Within transition-state theory on r2SCAN+rVV10, the reaction [C2H3O2]* + RuCp2 → C5H5* + [C2H3O2]Ru(C5H5) (RuCp2 = bis(cyclopentadienyl)ruthenium) at a full inhibitor layer of acetic acid (bound by AcOH + NH2* → C2H3O2* + NH3; 4.3 per nm²) on amorphous Si₃N₄ with 4.3 NH₂ and 4.3 NH per 100 Å² of surface (1.16 nm² periodic slab, gas held at 10 Pa) (remark: not checked against measurements; from a constrained structure, not a true saddle; its edge-sharing tetrahedra may be unusually reactive; one patch of a glass that a learned potential made; the slab has a lower form; with estimated vibrations) is found to have a base-10 logarithm of the Arrhenius A factor for reaction from the adsorbed precursor state in s⁻¹ at 250 °C of 11.8 and a base-10 logarithm of the unimolecular rate constant from the adsorbed state in s⁻¹ at 250 °C of -34.2. Within transition-state theory on r2SCAN+rVV10, the reaction HfCp(NMe2)3 → Hf(C5H5)(NMe2)2* + NMe2* (HfCp(NMe2)3 = (cyclopentadienyl)tris(dimethylamido)hafnium) at a full inhibitor layer of HCOOH (bound by HCOOH → CHO2* + ½ H2; 7.4 per nm²), less one molecule per cell, on clean W(110) (1.48 nm² periodic slab, gas held at 10 Pa) (remark: not checked against measurements; from a constrained structure, not a true saddle; the inhibitors move aside, over an unknown barrier; with estimated vibrations) is found to have a base-10 logarithm of the Arrhenius A factor for reaction from the adsorbed precursor state in s⁻¹ at 250 °C of 8.2 and a base-10 logarithm of the unimolecular rate constant from the adsorbed state in s⁻¹ at 250 °C of -26.6. Within transition-state theory on r2SCAN+rVV10, the reaction O-H* + Si(nBu)(OH)3 → O-Si(nBu)(OH)2* + H2O (Si(nBu)(OH)3 = butyltrihydroxysilane) on amorphous SiO2 with 4.1 OH per nm² (1.45 nm² cell, gas at 10 Pa) (remark: this method missed its lab check on sticking probabilities; one patch of a glass that a learned potential made; the slab has a lower form; with estimated vibrations) is found to have a base-10 logarithm of the Arrhenius A factor for reaction from the adsorbed precursor state in s⁻¹ at 250 °C of 12.2 and a base-10 logarithm of the unimolecular rate constant from the adsorbed state in s⁻¹ at 250 °C of 1.2. The reaction O-[C3H9Si]* + AlMe2(OiPr) → O-AlMe(OiPr)* + [C3H9Si]Me (AlMe2(OiPr) = isopropoxodimethylaluminium) at a full inhibitor layer of (dimethylamino)trimethylsilane (bound by SiMe3(NMe2) + H* → SiC3H9* + C2H7N; 2.7 per nm²) on amorphous Al₂O₃ surface with an OH density of 7.2 nm⁻² (1.11 nm² periodic slab, gas held at 10 Pa) was studied in transition-state theory on r2SCAN+rVV10 (remark: not checked against measurements; one patch of a glass that a learned potential made; the slab has a lower form; with estimated vibrations), where its base-10 logarithm of the Arrhenius A factor for reaction from the adsorbed precursor state in s⁻¹ at 250 °C equals 13.1 and its base-10 logarithm of the unimolecular rate constant from the adsorbed state in s⁻¹ at 250 °C equals -1.5. Within transition-state theory on r2SCAN+rVV10, the reaction MoCl5 → MoCl4* + Cl* at a full inhibitor layer of (dimethylamino)trimethylsilane (bound by SiMe3(NMe2) + H* → SiC3H9* + C2H7N; 3.9 per nm²) on amorphous Ta₂O₅ surface with an OH density of 4.7 nm⁻² (1.27 nm² periodic slab, gas held at 10 Pa) (remark: not checked against measurements; from a constrained structure, not a true saddle; includes a rearrangement of the surface; one patch of a glass that a learned potential made; the slab has a lower form; with estimated vibrations) is found to have a base-10 logarithm of the Arrhenius A factor for reaction from the adsorbed precursor state in s⁻¹ at 400 °C of 12.8 and a base-10 logarithm of the unimolecular rate constant from the adsorbed state in s⁻¹ at 400 °C of -11.5. The reaction Ta(NMe2)5 → Ta(NMe2)4* + NMe2* (Ta(NMe2)5 = pentakis(dimethylamido)tantalum) at a full inhibitor layer of butanethiol (bound by BuSH → C4H9S* + ½ H2; 5.7 per nm²) on clean Ru(0001) (1.57 nm² periodic slab, gas held at 10 Pa) was studied in transition-state theory on r2SCAN+rVV10 (remark: not checked against measurements; a surface atom is drawn up, over an unknown barrier; from a constrained structure, not a true saddle; the top may be a constrained point on the way into the layer; with estimated vibrations), where its base-10 logarithm of the Arrhenius A factor for reaction from the adsorbed precursor state in s⁻¹ at 250 °C equals 9.6 and its base-10 logarithm of the unimolecular rate constant from the adsorbed state in s⁻¹ at 250 °C equals -57.6. The reaction MoO2Cl2 → MoO2Cl* + Cl* at a full inhibitor layer of CF3COOH (bound by CF3COOH → C2O2F3* + ½ H2; 5.6 per nm²) on TiN(100) (clean surface) (1.78 nm² periodic slab, gas held at 10 Pa) was studied in transition-state theory on r2SCAN+rVV10 (remark: not checked against measurements; a higher saddle may lie on the way; its electronic state is in doubt; with estimated vibrations), where its base-10 logarithm of the Arrhenius A factor for reaction from the adsorbed precursor state in s⁻¹ at 400 °C equals 10.5 and its base-10 logarithm of the unimolecular rate constant from the adsorbed state in s⁻¹ at 400 °C equals -12.1. Within transition-state theory on r2SCAN+rVV10, the reaction [C5H14NSi]* + Hf(NMe2)4 → NMe2* + [C5H14NSi]Hf(NMe2)3* (Hf(NMe2)4 = tetrakis(dimethylamido)hafnium) at a full inhibitor layer of (dimethylamino)trimethylsilane (bound by SiMe3(NMe2) → SiC5H14N* + ½ H2; 1.8 per nm²) on bare Pt(111) (1.67 nm² cell, gas at 10 Pa) (remark: not checked against measurements; with estimated vibrations) is found to have a base-10 logarithm of the Arrhenius A factor for reaction from the adsorbed precursor state in s⁻¹ at 250 °C of 9.2 and a base-10 logarithm of the unimolecular rate constant from the adsorbed state in s⁻¹ at 250 °C of -6.4. The reaction O-H* + HfCl4 → O-HfCl3* + HCl at a full inhibitor layer of butylamine (bound by BuNH2 + OH* → C4H10N* + H2O; 4.2 per nm²) on amorphous HfO2 with 6.7 OH per nm² (1.19 nm² cell, gas at 10 Pa) was studied in transition-state theory on r2SCAN+rVV10 (remark: not checked against measurements; from a constrained structure, not a true saddle; one patch of a glass that a learned potential made; the top may be a constrained point on the way into the layer; with estimated vibrations), where its base-10 logarithm of the Arrhenius A factor for reaction from the adsorbed precursor state in s⁻¹ at 250 °C equals 13.5 and its base-10 logarithm of the unimolecular rate constant from the adsorbed state in s⁻¹ at 250 °C equals 8.5. Within transition-state theory on r2SCAN+rVV10, the reaction SiMe3(NMe2) → C5H14NSi* + H* (by C-H scission, with the H going to the surface's Cl; SiMe3(NMe2) = (dimethylamino)trimethylsilane) on Cu(100), with half a layer of Cl in fourfold hollows (c(2×2)) (1.01 nm² periodic slab, gas held at 10 Pa) (remark: this method missed its lab check on sticking probabilities; with estimated vibrations) is found to have a base-10 logarithm of the Arrhenius A factor for reaction from the adsorbed precursor state in s⁻¹ at 250 °C of 11.4 and a base-10 logarithm of the unimolecular rate constant from the adsorbed state in s⁻¹ at 250 °C of -8.8. Within transition-state theory on r2SCAN+rVV10, the reaction O-[C3H9Si]* + HfCl4 → O-HfCl3* + [C3H9Si]Cl at a full inhibitor layer of (dimethylamino)trimethylsilane (bound by SiMe3(NMe2) + H* → SiC3H9* + C2H7N; 2.7 per nm²) on amorphous MoO₃ slab with a surface OH density of 4.1 per nm², modeling the native oxide on molybdenum (1.46 nm² periodic slab, gas held at 10 Pa) (remark: not checked against measurements; an unconfirmed saddle; one patch of a glass that a learned potential made; with estimated vibrations) is found to have a base-10 logarithm of the Arrhenius A factor for reaction from the adsorbed precursor state in s⁻¹ at 250 °C of 13.1 and a base-10 logarithm of the unimolecular rate constant from the adsorbed state in s⁻¹ at 250 °C of -1.7. Within transition-state theory on r2SCAN+rVV10, the reaction ZnEt2 → ZnC2H5* + C2H5* (ZnEt2 = diethylzinc) on clean Mo(110) (1.12 nm² periodic slab, gas held at 10 Pa) (remark: this method missed its lab check on sticking probabilities; from a constrained structure, not a true saddle; with estimated vibrations) is found to have a base-10 logarithm of the Arrhenius A factor for reaction from the adsorbed precursor state in s⁻¹ at 250 °C of 12.5 and a base-10 logarithm of the unimolecular rate constant from the adsorbed state in s⁻¹ at 250 °C of -9.2. The reaction [C5H7O2]* + Ru(EtCp)2 → EtCp* + [C5H7O2]Ru(EtCp)* (Ru(EtCp)2 = bis(ethylcyclopentadienyl)ruthenium) at a full inhibitor layer of acetylacetone (enol) (bound by Hacac + OH* → C5H7O2* + H2O; 3.0 per nm²) on hydroxylated monoclinic ZrO₂(-111) with 4.5 bridging OH nm⁻² (1.33 nm² periodic slab, gas held at 10 Pa) was studied in transition-state theory on r2SCAN+rVV10 (remark: not checked against measurements; from a constrained structure, not a true saddle; with estimated vibrations), where its base-10 logarithm of the Arrhenius A factor for reaction from the adsorbed precursor state in s⁻¹ at 250 °C equals 12.5 and its base-10 logarithm of the unimolecular rate constant from the adsorbed state in s⁻¹ at 250 °C equals -44.9. Within transition-state theory on r2SCAN+rVV10, the reaction O-H* + Ru(EtCp)2 → O-Ru(EtCp)* + EtCpH (Ru(EtCp)2 = bis(ethylcyclopentadienyl)ruthenium) at a full inhibitor layer of butanethiol (bound by BuSH + OH* → C4H9S* + H2O; 5.7 per nm²), less one molecule per cell, on native cobalt oxide, modelled as wurtzite CoO(0001) with 5.7 bridging OH/nm² (1.40 nm² periodic slab, gas held at 10 Pa) (remark: not checked against measurements; a structure isn't fully relaxed; from a constrained structure, not a true saddle; with estimated vibrations) is found to have a base-10 logarithm of the Arrhenius A factor for reaction from the adsorbed precursor state in s⁻¹ at 250 °C of 13.3 and a base-10 logarithm of the unimolecular rate constant from the adsorbed state in s⁻¹ at 250 °C of -46.4. Within transition-state theory on r2SCAN+rVV10, the reaction [C4H10O3P]* + Ru(tmm)(CO)3 → [C4H10O3P]Ru(tmm)(CO)2* + CO (Ru(tmm)(CO)3 = tricarbonyl(trimethylenemethane)ruthenium) at a full inhibitor layer of butylphosphonic acid (bound by BuPO3H2 + H* → PC4H10O3* + H2; 5.1 per nm²) on Si(100)-(2×1) with two H per dimer, one on each dimer atom (1.18 nm² periodic slab, gas held at 10 Pa) (remark: not checked against measurements; from a constrained structure, not a true saddle; with estimated vibrations) is found to have a base-10 logarithm of the Arrhenius A factor for reaction from the adsorbed precursor state in s⁻¹ at 250 °C of 14.4 and a base-10 logarithm of the unimolecular rate constant from the adsorbed state in s⁻¹ at 250 °C of -43.1.